{"formula": "Rb2CuV2O12P2", "sg": "P21/c", "xc": "r2SCAN", "elastic shear modulus [GPa]": 24.3, "tensile modulus [GPa]": 60.7, "transverse contraction ratio": 0.25, "mass density [g cm⁻³]": 3.63, "incompressibility K [GPa]": 39.5, "universal anisotropy factor AU": 0.70}